LAK run on cementite-type Pd₃Si, r²SCAN geometry, c < a < b setting finished: Sharvin conductance per unit area through the (001) plane = 0.214 ×10¹⁵ S/m², Sharvin conductance per unit area through the (100) plane = 0.236 ×10¹⁵ S/m², Sharvin conductance per unit area through the (010) plane = 0.260 ×10¹⁵ S/m², Sharvin conductance per unit area through the (110) plane = 0.248 ×10¹⁵ S/m², Sharvin conductance per unit area through the (101) plane = 0.237 ×10¹⁵ S/m², Sharvin conductance per unit area through the (011) plane = 0.237 ×10¹⁵ S/m²
r²SCAN+rVV10//rev-vdW-DF2 run on an adlayer of CH3C on Si-terminated TiSi(210) (axes b < c < a), 0.97 nm² cell (remark: not checked against measurements; a forced packing, past saturation) finished: mean energy of formation per adsorbate from CH₄(g) and H₂(g) at 11.3 per nm² = 3.02 eV
PBEsol on r²SCAN geometries run on cubic RhAl (rhodium aluminide) [Pm-3m, No. 221], W on Al's site at the antiphase boundary on (110), shift vector 1/2[1-11], laterally offset from the ideal fault structure (remark: not checked against measurements) finished: ΔE_seg (site adjacent to the fault plane, nearest position, negative = segregation favored) = -1.307 eV
PBEsol on rescaled r²SCAN geometries run on cubic Au (gold) [Fm-3m, No. 225], free-standing 1.75 nm thick (110) film, 12 atomic layers thick, [001] transport direction, T = 300 K (remark: not checked against measurements) finished: ballistic conductance divided by width (Gb/W) = 16.7 G₀/nm, ballistic conductance normalised to cross-sectional area = 0.747 ×10¹⁵ S/m², ballistic conductance per unit area normalised by its bulk value = 0.846, (σ/τ)/(σ/τ)_bulk at equal constant τ = 0.703